PBEsol on HSE06 geometries predicts that the Nb_Zr-Ga_Zr associate in monoclinic ZrO₂ (space group #14) (charge -1, spin 1/2, about C1 symmetry, nucleus: Ga with 5 O at 1.93 to 2.09 Å, part of the defect, 3.15 Å from the atom with the most spin) (remark: the sign means little, as η is near 1) has a ⁶⁹Ga quadrupole coupling constant of 14.8 MHz. PBEsol ΔSCF on r2SCAN+rVV10 geometries predicts that an O atom (in CO2; bonded to C, and to 2 Hf of the surface) of reacted CO2 (turned into CH2NO2 (with NH2 from the slab, on Hf)) on amine-functionalized monoclinic HfO₂(001) bearing 3.8 bridging NH₂ and 3.8 bridging OH groups per square nanometer (coverage 0.95 per nm²) (remark: its lab check passed, but had no case like this; the surface is metastable, as it has a lower form; other products may be lower) has an EB(O 1s) (adsorbate-free surface E_vac = 0, calibrated to one experimental line) of 536.86 eV and a XPS chemical shift of O 1s from the substrate component of 2.05 eV. r2SCAN on HSE06 geometries predicts that the Ti_Si-P_Si associate in beta-Si₃N₄ (charge -2, spin 1/2, about C1 symmetry, nucleus: Si with 4 N at 1.68 to 1.75 Å, 3.1 Å from the atom with the most spin, the lower in isotropic coupling's size of 2 such) has a Voronoi spin population of the atom of 0.015 electrons. r2SCAN predicts that heavily doped GaP (F-43m) with 3.12% substitution of Ga by Cd ([Cd] = 7.7×10²⁰ cm⁻³) (periodic array of neutral dopants, at the undoped r2SCAN lattice, no spin-orbit coupling) (remark: not checked against measurements) has a dopant scattering strength for holes 0.27 eV from the band edge at scattering vector 0.58 Å⁻¹, as rms matrix element times cell volume of 81 eV Å³. r2SCAN gives monoclinic (P21/c) HfO2 with Be on 3.12% of the cation sites and compensating vacancies on 1.56% of the O sites (clamped to the polar phase's (001) plane at +2% biaxial strain, in its own lowest orientation, one quasi-random Hf31BeO63 cell) (remark: not checked against measurements) a relative energy (polar Pca2_1 film = 0) of -95.5 meV per formula unit. r2SCAN+rVV10//rev-vdW-DF2 predicts that CH₃O adsorbed on the Ru(101̄5) surface precovered with 5.9 × 10^14 C₂H₅/cm² (1.35 nm² cell) (remark: the same calculation in rev-vdW-DF2 missed its lab check on clean surfaces; the layer rearranges into a higher form than its reference, and a lower one may exist; the layer has a lower arrangement that the search missed; the search may have missed a lower arrangement of the layer) has a reaction energy to form it from the gases CH₄, H₂O and H₂ of 0.83 eV and a change in E_ads with respect to the pristine surface (positive = less strongly bound) of 0.88 eV. HSE06 predicts that the La_Al-C_Al associate in α-Al₂O₃ (charge -2, spin 1/2, about C1 symmetry, nucleus: O with 4 Al at 1.84 to 1.99 Å, 2.37 Å from the atom with the most spin) has an oxygen-17 hyperfine interaction tensor eigenvalue closest to zero of -18.2 MHz, a ¹⁷O A-tensor eigenvalue of intermediate magnitude of -18.4 MHz, an oxygen-17 hyperfine interaction tensor eigenvalue farthest from zero of -36.6 MHz and a core correction A1c to the ¹⁷O Fermi-contact hyperfine coupling of 4.43 MHz. HSE06 ΔSCF on r2SCAN geometries gives the Sc_Ga-O_N associate in Ga1 N1 (charge +1, atom: N with 3 Ga at 1.94 to 1.95 Å and 1 Sc at 2.06 Å, 2.1 Å from the defect) (remark: such values missed their lab check) a N 1s binding energy shift with respect to the pristine bulk of 0.07 eV. ωB97M-V/C-PCM//B3LYP-D4 gives neutral aqueous hydrolysis of In(OH)₂(H₂O)–AsH₂ (a cluster mimicking InAs) at the In–As bond (1 further explicit water, in pure water, hydrolysis) (remark: this method missed its lab check; includes the metal's uptake of water; the metal may hold too few waters) a Gibbs free energy of the reactant complex relative to the separated reactants at 25 °C of -10.5 kJ mol⁻¹, a Gibbs free energy of TS1 relative to the separated reactants (3 H transfers) at 25 °C of 110.1 kJ mol⁻¹, a ΔG(separated reactants → intermediate) at 25 °C (bond intact, no new groups on the metal other than aqua ligands) of 56.7 kJ mol⁻¹ and a free energy of the second transition state (In–As bond breaking) relative to the isolated reactants at 25 °C of 64.5 kJ mol⁻¹. HSE06 predicts that a Sb_Y center in cubic Y₂O₃ (space group #206) (charge +1, spin 1/2, on the Y site with 6 O at a mean 2.28 Å, about C3 symmetry, nucleus: Y with 6 O at 2.24 to 2.36 Å, 3.52 Å from the atom with the most spin, mean of 3 alike) (remark: this charge is never the stable one; the isotropic part lacks core polarization) has an isotropic part of the ⁸⁹Y hyperfine tensor of -1.29 MHz and an Y-89 axial HFCC b (A∥ = a_iso + 2b) of 0.10 MHz. r2SCAN+rVV10 gives layered hexagonal (held flat) AlN with Li on 8.33% of the cation sites and Ta on 8.33% of the cation sites (stress-free, one quasi-random Al40Li4Ta4N48 cell) a mean net Bader charge of Al of 2.52 e, a mean net Bader charge of Li of 0.87 e, a mean net Bader charge of Ta of 2.57 e and a mean net Bader charge of N of -2.39 e. DD-r2SCAN gives the Sn_Si-Al_Si associate in Si (net spin 1 μB at charge 0 and 0 μB at charge -1) (remark: the pair isn't bound at some charges) a transition level ε(1-/0) measured from the VBM of 0.20 eV and a transition level ε(1-/0) measured down from the CBM of 0.94 eV. r2SCAN predicts that an O atom (bonded to 2 In and 2 Zn; 3.66 Å from the defect) at an O vacancy with one H 3.0 Å away (charge -1; as H on metal; the missing O was bonded to 2 In and 1 Zn; the metals nearest to the vacant site are In at 1.4 Å, In at 2.4 Å, Zn at 2.6 Å, Ga at 3.1 Å and In at 3.7 Å) in InGaZnO₄ (amorphous, low density, 4.75 g/cm³) (remark: such values missed their lab check; a learned potential made the glass; metals trap two of the electrons, and in HSE06 such forms are almost never as stable as charge +1) has a C_Q (e²qQ/h) of ¹⁷O of 2.43 MHz and a quadrupolar asymmetry of 0.41. transition-state theory on RPBE with PBEsol's prefactor predicts that one adsorbed nickel atom at a step with a triangular microfacet (B type) on the (111) surface of platinum (remark: the same calculation in r2SCAN+rVV10 missed its lab check on barriers) has a k_terrace per path for hopping (T = 25 °C) of 2.8e+08 s⁻¹, a k_terrace per path for hopping (T = 100 °C) of 1.8e+09 s⁻¹, a k_terrace per path for hopping (T = 250 °C) of 1.5e+10 s⁻¹ and a k_terrace per path for hopping (T = 400 °C) of 4.9e+10 s⁻¹. HSE06 gives a Ga vacancy near the interface of Si3N4 on the polar faces of Al0.25Ga0.75N (5.8 Å into the Al0.25Ga0.75N from interface 1, the metal face, (0001), of Al0.25Ga0.75N against Si3N4, at a site bonded to 4 N) (remark: one site in one model; this method missed its lab check) a vertical transition level relative to the valence band maximum of Al₀.₂₅Ga₀.₇₅N, q = -2 → -3 of 3.16 eV, a lattice relaxation energy following the vertical -2 → -3 transition of 0.74 eV, a vertical transition level relative to the valence band maximum of Al₀.₂₅Ga₀.₇₅N, q = -3 → -2 of 1.83 eV, a lattice relaxation energy following the vertical -3 → -2 transition of 0.59 eV and a ΔQ between the relaxed geometries of charge states -2 and -3 of 1.9 amu^½ Å. PBEsol predicts that monolayer MoTe₂ with an adsorbed Pd_3 cluster (lowest form found, unreacted with the surface) (remark: the same calculation in r2SCAN+rVV10 missed its lab check; a much lower form may have been missed; rests on an intact structure that is metastable against reacting with the surface) has an energy released per atom when isolated adatoms aggregate into the cluster (positive if exothermic) of 0.13 eV, a dissociation energy for loss of one atom as an isolated adatom of 0.59 eV, an energy per atom relative to the bulk metal of 1.36 eV and a cluster binding energy per atom with respect to atoms in vacuum (> 0 if bound) of 3.09 eV.